Relaxed structures from a DFT study of an N vacancy near the interface of Si3N4 on Si(001)

They can include metastable forms and reference structures, such as a clean host or a free molecule. Learned potentials proposed many of the starting structures, and made any amorphous part.

A reaction's end (H20N71Si163, charge +1), relaxed in HSE06:
254
Lattice="11.5491 0 0 0 11.5491 0 0.5542 0.4135 28.1478" pbc="T T T"
Si 6.566 8.936 0.007
H 4.861 2.175 0.076
H 7.469 2.546 0.093
N 11.482 5.033 0.122
N 6.562 10.617 0.112
N 7.149 3.528 0.234
H 0.155 6.018 0.204
N 4.146 0.129 0.566
Si 9.7 0.462 0.773
Si 2.6 3.586 0.948
Si 10.003 4.598 0.985
Si 9.72 8.484 0.956
Si 2.532 11.532 1.224
Si 2.829 7.78 1.341
Si 5.634 11.348 1.393
Si 6.127 3.78 1.531
Si 5.215 7.863 1.534
Si 10.016 2.38 2.186
Si 2.195 5.699 2.306
Si 9.817 6.422 2.377
Si 9.643 10.223 2.472
Si 2.369 1.914 2.581
Si 5.923 5.907 2.575
Si 2.165 9.678 2.598
Si 6.048 1.785 2.671
Si 5.739 9.666 2.955
Si 0.286 2.194 3.722
Si 0.239 6.066 3.687
Si 8.125 2.153 3.755
Si 7.948 6.072 3.806
Si 0.106 9.896 3.771
Si 3.982 5.782 3.902
Si 7.856 9.858 3.958
Si 4.156 1.954 4.06
Si 3.851 9.751 4.226
Si 0.218 4.121 5.093
Si 7.959 4.084 5.129
Si 0.202 7.936 5.138
Si 0.218 0.26 5.157
Si 7.934 0.265 5.253
Si 4.077 3.941 5.315
Si 3.971 7.718 5.326
Si 7.888 7.91 5.266
Si 4.02 0.138 5.495
Si 9.868 4.069 6.515
Si 9.868 0.202 6.595
Si 2.083 4.041 6.565
Si 6.049 4.044 6.571
Si 2.043 7.858 6.622
Si 5.953 7.852 6.606
Si 9.851 7.866 6.561
Si 2.033 0.215 6.691
Si 6.033 0.206 6.686
Si 9.84 2.164 7.919
Si 9.839 5.956 7.941
Si 9.847 9.784 7.948
Si 2.058 2.164 7.989
Si 5.999 2.159 7.988
Si 2.074 5.941 7.964
Si 5.99 5.945 7.965
Si 2.089 9.78 7.979
Si 5.992 9.772 7.975
Si 4.026 2.165 9.299
Si 7.934 2.16 9.319
Si 0.184 5.939 9.345
Si 4.028 5.965 9.289
Si 7.91 5.957 9.315
Si 4.04 9.785 9.309
Si 7.913 9.754 9.331
Si 11.708 2.161 9.356
Si 0.193 9.753 9.362
Si 4.033 0.194 10.598
Si 7.91 0.192 10.603
Si 11.733 0.184 10.632
Si 4.014 4.079 10.685
Si 7.898 4.075 10.719
Si 7.891 7.832 10.736
Si 4.031 7.855 10.7
Si 11.732 4.069 10.75
Si 11.744 7.824 10.753
Si 5.966 0.228 11.922
Si 2.119 0.21 11.961
Si 5.93 4.09 12.046
Si 9.813 11.677 11.971
Si 2.127 4.085 12.102
Si 9.811 4.079 12.096
Si 2.136 7.835 12.125
Si 5.935 7.835 12.099
Si 9.81 7.79 12.111
Si 5.893 2.13 13.314
Si 9.816 2.065 13.27
Si 2.084 9.86 13.332
Si 5.988 9.875 13.279
Si 2.156 2.107 13.356
Si 9.804 9.764 13.359
Si 2.152 5.935 13.605
Si 5.893 5.918 13.561
Si 9.811 5.924 13.598
Si 7.863 2.023 14.53
Si 11.737 2.027 14.595
Si 4.056 10.021 14.574
Si 7.87 9.741 14.684
Si 11.717 9.781 14.715
Si 4.034 2.19 14.792
Si 7.819 5.847 14.925
Si 11.771 5.928 14.989
Si 4.035 5.923 15.117
Si 7.853 11.725 15.926
Si 4.125 8.218 15.975
Si 11.649 11.728 16.019
Si 4.018 0.277 16.129
Si 7.867 3.739 16.081
Si 11.721 3.793 16.099
Si 7.775 7.87 16.152
Si 11.846 7.982 16.247
Si 3.998 3.801 16.571
H 9.623 9.807 17.126
Si 9.692 0.679 17.279
Si 9.799 3.15 17.282
Si 9.748 8.316 17.303
Si 2.362 8.681 17.399
Si 6.032 11.7 17.391
Si 1.994 11.787 17.402
Si 5.906 8.529 17.471
Si 6.168 3.209 17.647
Si 1.809 3.305 17.735
N 6.087 10.132 18.175
N 2.11 10.245 18.258
N 6.272 1.548 18.462
N 1.628 1.64 18.48
N 2.774 7.431 18.55
N 5.648 7.378 18.748
H 6.38 6.679 18.822
N 9.805 3.99 18.872
N 6.646 4.328 18.944
N 1.339 4.518 18.946
H 11.586 7.185 18.881
H 6.825 10.096 18.886
N 4.018 5.093 19.442
Si 4.176 6.826 19.415
N 11.136 9.88 19.439
Si 9.937 11.147 19.392
Si 1.356 7.326 19.531
Si 9.826 8.71 19.612
Si 8.225 4.06 19.665
Si 11.33 4.245 19.757
Si 1.247 10.143 19.787
Si 0.784 1.363 20.041
N 8.759 10.072 20.117
N 10.675 0.862 20.218
Si 6.407 1.693 20.219
Si 5.372 4.298 20.19
Si 2.472 4.888 20.268
H 10.055 1.644 20.393
N 1.634 8.724 20.546
N 7.816 2.622 20.614
N 5.098 2.706 20.709
N 0.499 2.92 20.655
N 1.74 6.325 20.813
N 1.595 11.531 20.801
H 3.989 10.227 20.876
N 9.294 7.761 20.986
H 6.132 8.675 21.024
N 8.386 5.048 21.078
N 4.154 7.155 21.196
N 10.94 5.059 21.271
N 5.988 0.574 21.52
Si 2.575 7.709 21.523
H 6.517 5.786 21.604
Si 8.349 9.217 21.588
N 5.785 5.093 21.669
Si 9.582 6.148 21.68
N 6.624 9.232 21.719
N 3.088 4.369 21.824
N 3.987 10.394 21.882
Si 11.235 3.479 22.035
Si 8.288 3.593 21.986
Si 4.879 1.801 22.165
Si 4.289 5.687 22.221
Si 2.651 11.468 22.22
Si 5.696 10.575 22.279
N 3.167 1.568 22.37
N 9.769 2.773 22.376
H 11.565 8.701 22.43
Si 2.491 3.095 22.834
H 11 11.567 22.792
N 11.283 7.943 23.038
N 2.399 8.06 23.11
N 0.806 3.032 23.21
N 8.953 9.535 23.228
N 9.229 6.423 23.416
N 7.979 3.799 23.702
N 5.427 2.04 23.835
Si 9.796 8.078 23.815
N 2.085 10.828 23.794
N 10.873 11.521 23.8
N 8.204 0.93 23.861
Si 9.086 2.4 23.888
N 4.22 5.905 23.94
Si 1.085 7.416 23.916
N 1.332 5.77 24.045
N 6.038 10.807 23.996
H 4.42 7.906 24.216
Si 9.215 11.069 24.172
Si 2.654 9.235 24.301
Si 6.568 0.865 24.436
N 3.051 3.509 24.389
H 0.567 5.25 24.457
Si 8.352 5.318 24.473
Si 2.792 5.193 24.713
N 4.288 8.799 24.68
Si 11.959 2.732 24.826
Si 0.784 11.528 24.75
N 6.988 6.237 24.956
N 10.253 2.49 25.063
Si 4.426 2.766 25.091
Si 5.436 5.596 25.109
N 1.388 8.421 25.308
Si 5.55 9.739 25.266
N 1.263 1.473 25.522
N 10.091 8.383 25.542
N 5.137 4.106 25.915
N 11.901 4.079 25.884
N 8.8 10.819 25.855
N 9.097 4.881 26.001
N 11.881 10.705 26.127
N 6.558 0.969 26.179
Si 10.273 3.699 26.232
Si 11.653 9.031 26.239
N 3.895 1.643 26.287
N 6.982 8.802 26.289
Si 8.818 9.204 26.343
N 2.728 5.415 26.43
Si 6.74 7.037 26.493
N 4.762 10.512 26.532
N 5.155 6.492 26.656
Si 2.287 1.692 26.911
Si 5.024 0.571 26.985
H 4.044 9.968 26.986
Si 7.99 11.924 27.017
Si 1.389 4.581 27.107
Si 4.283 5.082 27.16
H 5.789 2.861 27.637
H 10.213 3.258 27.626
Si 8.71 5.152 27.677
N 7.787 6.567 27.732
Si 11.978 11.072 27.8
N 8.996 1.335 27.904
N 2.084 3.196 27.861
N 11.596 9.253 28.009
N 2.005 11.888 27.999
H 8.347 7.329 28.108
H 3.011 8.362 28.056
N 8.843 8.98 28.056

A reaction's end (H20N71Si163, charge +1), relaxed in HSE06:
254
Lattice="11.5491 0 0 0 11.5491 0 0.5542 0.4135 28.1478" pbc="T T T"
N 6.833 3.492 0.09
N 6.564 10.614 0.115
N 11.415 4.981 0.155
H 3.879 4.926 0.264
H 0.045 5.969 0.29
N 4.17 0.232 0.585
Si 9.703 0.439 0.812
Si 9.722 8.458 0.941
Si 9.895 4.52 0.985
H 4.095 3.323 1.207
Si 2.557 11.491 1.227
Si 2.396 3.355 1.276
Si 2.827 7.69 1.337
Si 5.646 11.347 1.41
Si 5.829 3.664 1.451
Si 5.219 7.802 1.514
Si 9.954 2.329 2.242
Si 2.179 5.634 2.37
Si 9.776 6.365 2.364
Si 5.867 5.801 2.544
Si 9.632 10.174 2.478
Si 2.168 9.606 2.571
Si 6.06 1.75 2.702
Si 2.2 1.682 2.788
Si 5.716 9.618 2.932
Si 0.187 5.989 3.695
Si 8.089 2.084 3.812
Si 7.893 6.003 3.78
Si 0.098 9.84 3.765
Si 0.149 2.082 3.851
Si 3.974 5.74 3.936
Si 7.831 9.804 3.953
Si 4.131 1.887 4.079
Si 3.839 9.703 4.221
Si 7.932 4.038 5.142
Si 0.18 4.064 5.132
Si 0.177 7.876 5.133
Si 0.145 0.152 5.234
Si 7.852 7.846 5.247
Si 7.913 0.192 5.281
Si 4.05 3.883 5.327
Si 3.949 7.681 5.341
Si 4 11.628 5.515
Si 9.829 4.024 6.542
Si 2.061 3.996 6.581
Si 6.023 3.996 6.582
Si 2.016 7.813 6.625
Si 5.934 7.809 6.612
Si 9.816 7.812 6.553
Si 6.01 0.147 6.706
Si 9.813 0.113 6.658
Si 2.007 0.162 6.708
Si 9.812 2.112 7.934
Si 2.036 2.118 8
Si 5.978 2.112 7.997
Si 2.052 5.902 7.972
Si 5.966 5.903 7.971
Si 9.813 5.917 7.953
Si 2.063 9.73 7.993
Si 5.971 9.72 7.993
Si 9.809 9.705 7.983
Si 4.006 2.129 9.306
Si 7.91 2.123 9.331
Si 4.006 5.933 9.296
Si 7.885 5.923 9.323
Si 4.016 9.743 9.319
Si 11.685 2.124 9.364
Si 11.711 5.907 9.352
Si 7.881 9.701 9.358
Si 11.718 9.708 9.375
Si 4.015 0.159 10.602
Si 7.891 0.155 10.609
Si 11.713 11.698 10.634
Si 3.997 4.048 10.689
Si 7.878 4.043 10.723
Si 4.012 7.82 10.712
Si 11.714 4.037 10.753
Si 7.866 7.789 10.757
Si 11.728 7.788 10.768
Si 5.949 0.203 11.924
Si 2.101 0.186 11.961
Si 5.913 4.069 12.049
Si 9.796 11.653 11.972
Si 2.11 4.063 12.104
Si 9.794 4.057 12.098
Si 2.12 7.81 12.136
Si 5.913 7.808 12.114
Si 9.792 7.765 12.12
Si 9.803 2.043 13.267
Si 5.881 2.109 13.313
Si 2.07 9.841 13.334
Si 5.976 9.856 13.281
Si 2.145 2.085 13.354
Si 9.791 9.745 13.359
Si 2.14 5.914 13.61
Si 5.879 5.895 13.569
Si 9.799 5.903 13.602
Si 7.852 2.01 14.528
Si 11.724 2.016 14.589
Si 4.045 10.018 14.569
Si 7.86 9.734 14.684
Si 11.703 9.773 14.714
Si 4.026 2.183 14.788
Si 7.809 5.837 14.928
Si 11.759 5.92 14.99
Si 4.024 5.912 15.12
Si 7.847 11.718 15.929
Si 4.117 8.216 15.965
Si 11.639 11.723 16.015
Si 4.016 0.275 16.126
Si 7.867 3.73 16.076
Si 11.717 3.785 16.089
Si 7.774 7.865 16.148
Si 11.834 7.978 16.245
Si 3.998 3.797 16.567
H 9.616 9.81 17.122
Si 9.686 0.68 17.278
Si 9.8 3.148 17.278
Si 9.74 8.32 17.308
Si 2.351 8.69 17.381
Si 6.028 11.701 17.396
Si 1.99 11.793 17.387
Si 5.904 8.533 17.453
Si 6.174 3.206 17.643
Si 1.81 3.309 17.718
N 6.078 10.129 18.175
N 2.106 10.254 18.243
N 1.629 1.647 18.465
N 6.275 1.551 18.467
N 2.764 7.436 18.524
N 5.649 7.369 18.713
H 6.367 6.655 18.768
N 9.814 3.997 18.863
N 6.66 4.335 18.932
N 1.34 4.528 18.923
H 11.578 7.192 18.878
H 6.815 10.088 18.887
N 4.022 5.103 19.422
Si 4.172 6.838 19.378
N 11.136 9.899 19.439
Si 9.939 11.165 19.394
Si 1.353 7.338 19.515
Si 9.826 8.729 19.617
Si 8.237 4.075 19.66
Si 11.339 4.252 19.744
Si 1.252 10.162 19.776
Si 0.795 1.378 20.031
N 8.761 10.092 20.123
N 10.686 0.882 20.211
Si 6.423 1.712 20.223
Si 5.383 4.317 20.17
Si 2.472 4.898 20.242
H 10.067 1.663 20.395
N 1.636 8.738 20.522
N 7.84 2.634 20.608
N 0.524 2.936 20.648
N 5.12 2.732 20.711
N 1.75 6.339 20.795
N 1.612 11.553 20.79
H 4.017 10.263 20.874
N 9.294 7.779 20.991
N 8.408 5.058 21.077
N 4.157 7.191 21.147
H 6.118 8.689 21.082
N 10.96 5.073 21.255
N 6.016 0.615 21.542
Si 2.58 7.733 21.497
N 5.793 5.13 21.639
H 6.526 5.822 21.569
Si 8.354 9.242 21.596
Si 9.608 6.163 21.673
N 6.63 9.266 21.745
N 3.096 4.385 21.794
N 4.007 10.436 21.878
Si 11.267 3.499 22.03
Si 8.328 3.597 21.979
Si 4.911 1.847 22.182
Si 4.284 5.72 22.151
Si 2.67 11.507 22.209
Si 5.711 10.62 22.296
N 3.199 1.601 22.38
N 9.807 2.779 22.37
H 11.581 8.798 22.44
Si 2.518 3.127 22.83
H 11.025 11.607 22.806
N 11.301 8.01 23.01
N 2.412 8.102 23.082
N 0.837 3.063 23.213
N 8.968 9.567 23.233
N 9.314 6.427 23.418
N 8.024 3.813 23.692
N 4.197 5.967 23.848
Si 9.823 8.109 23.806
N 2.092 10.876 23.779
N 10.894 11.56 23.814
N 8.235 0.971 23.88
N 5.461 2.122 23.855
Si 9.137 2.426 23.894
Si 1.094 7.464 23.887
N 1.315 5.812 24.01
N 6.054 10.884 24.007
H 4.428 7.985 24.218
Si 9.237 11.104 24.182
Si 2.66 9.286 24.267
N 3.07 3.567 24.387
Si 6.597 0.935 24.455
H 0.557 5.309 24.454
Si 8.415 5.321 24.459
N 4.298 8.902 24.63
Si 2.785 5.252 24.67
Si 12.012 2.776 24.838
N 7.058 6.282 24.85
Si 0.81 11.571 24.759
Si 5.475 5.71 24.944
N 10.307 2.541 25.067
Si 4.469 2.879 25.109
N 1.405 8.463 25.282
Si 5.556 9.816 25.264
N 1.318 1.513 25.535
N 10.115 8.42 25.53
N 11.961 4.099 25.925
N 5.139 4.285 25.868
N 8.84 10.861 25.868
N 9.095 4.866 26.022
N 11.915 10.739 26.135
N 6.597 1.029 26.206
N 7.017 8.872 26.248
Si 11.675 9.062 26.228
N 3.965 1.753 26.318
Si 10.319 3.729 26.263
Si 8.845 9.243 26.337
N 2.704 5.523 26.398
N 5.139 6.757 26.355
Si 6.77 7.122 26.358
N 4.775 10.588 26.538
Si 2.35 1.73 26.921
Si 5.064 0.645 27.005
Si 4.315 5.417 26.966
H 4.027 10.059 26.963
Si 8.014 11.94 27.038
Si 1.439 4.632 27.15
H 10.274 3.245 27.647
Si 8.531 5.077 27.666
N 7.702 6.56 27.656
Si 11.998 11.092 27.81
N 9.019 1.335 27.935
N 2.218 3.263 27.899
N 8.846 8.961 28.041
N 11.602 9.265 28
N 2.038 11.925 27.997
H 7.743 2.943 28.128
H 8.296 7.282 28.059
H 2.979 8.249 28.058
Si 7.124 9.343 28.144
